First-principles data

formula & space group & system & functional & remark & energy relative to the unstrained cell [meV/atom] \\
\hline
YSc$_{2}$Pd$_{3}$ & P4/mmm, No. 123 & (001)-plane biaxial strain: +1.6% & r2SCAN & doubtful & 5.820 \\